First-principles data

| formula | system | method | remark | result |
|---|---|---|---|---|
| an antiparallel bilayer of MgCl2 sliding from AbC AcB to AbC BaC stacking | sites lettered from the bottom, anions in capitals | DFT-LDA | not checked against measurements | shear DW energy (FK model) 0.403 eV/nm; tensile domain-wall energy per unit length in the FK model 0.649 eV/nm; tensile domain wall width (Frenkel-Kontorova model) 5.96 nm |
| β-phase ZrF₄(1̄11) | reaction Zr* + 4 F* + 4 CH3OH(g) → Zr vacancy + Zr(OCH3)4(g) + 4 HF(g) at a top Zr atom (originally bonded to 6 F), A = 1.80 nm² per surface cell | ωB97M-V//r2SCAN+rVV10 | r2SCAN+rVV10 missed its lab check on which materials etch | overall reaction energy, normalised to the number of atoms removed 4.58 eV |